{"compound": "polar orthorhombic HfO2 whose cation sites are 3.12% La and 3.12% Y, with 1.56% of the O sites vacant to compensate", "system": "0 GPa, one Hf30LaYO63 quasirandom supercell, spatially uniform +P to −P switching, tetragonal pathway", "method": "HSE06 on r2SCAN+rVV10 geometries", "remark": "not checked against measurements; the tetragonal structure is distorted", "polarisation switching barrier [meV per formula unit]": 59.9}
{"compound": "fivefold site of ScF3(100)", "system": "ligand transfer F* + TiCl4 → Cl* + TiFCl3, which hands Cl to a top Sc atom (originally bonded to 5 F), A = 1.62 nm² per surface cell", "method": "HSE06-D3(BJ)//r2SCAN+rVV10", "remark": "not checked against measurements", "relative energy of the most stable bound configuration found, referenced to the separated reactants [eV]": -1.80, "reaction energy from the most strongly bound state found to the separated products [eV]": 1.70}
{"compound": "an As dangling bond (backed by one Al, one Ga and one In) near the interface of Al2O3 on As-terminated In0.5Ga0.5As(001)", "system": "1.0 Å into the In0.5Ga0.5As from interface 2, the lower As-terminated (001) face of In0.5Ga0.5As against Al2O3, total charge 0, reaction: As-H → bare As + H on a nearby anion", "method": "r2SCAN + harmonic transition-state theory", "remark": "one path at one site in one model; may include a change elsewhere in the stack; more than one step, with one saddle converged; only H's modes are counted; no tunnelling; not checked against measurements", "H/D KIE for the forward step at 125 °C": 2.3, "H/D KIE for the forward step at 400 °C": 1.8, "hydrogen/deuterium rate ratio of the back reaction at 125 °C": 4.9, "hydrogen/deuterium rate ratio of the back reaction at 400 °C": 2.7}
{"compound": "gaseous AlH(NEtMe2)", "system": "name: (ethyldimethylamine)hydridoaluminium", "method": "binary-encounter-Bethe (BEB) theory on G0W0 levels//ωB97X-D3(BJ)", "remark": "this method missed its lab check", "maximum of the total ionization cross section σ_ion(E) for electron collisions [Å²]": 18.9}